Calculated properties

CaAgZnGe2 (space group I-4m2, tetragonal) was studied in r2SCAN, where its absorptive part of the interband relative permittivity at 0.5 eV equals 8.9, its absorptive part of the interband relative permittivity at 0.75 eV equals 8.9, its absorptive part of the interband relative permittivity at 1 eV equals 9.0, its absorptive part of the interband relative permittivity at 1.25 eV equals 13, its absorptive part of the interband relative permittivity at 1.5 eV equals 24 and its absorptive part of the interband relative permittivity at 2 eV equals 16.

Within r2SCAN+rVV10, NbSiTe (space group P4/nmm) is found to have an absorptive part of the interband relative permittivity at 3 eV of 13 and an absorptive part of the interband relative permittivity at 5 eV of 10.

Within r2SCAN, NbRhAl (space group P63/mmc) is found to have an absorptive part of the interband relative permittivity at 3 eV of 14 and an absorptive part of the interband relative permittivity at 5 eV of 11.

Ag3ZnAl2 (space group Imma, orthorhombic) was studied in r2SCAN, where its absorptive part of the interband relative permittivity at 3 eV equals 9.7 and its absorptive part of the interband relative permittivity at 5 eV equals 2.9.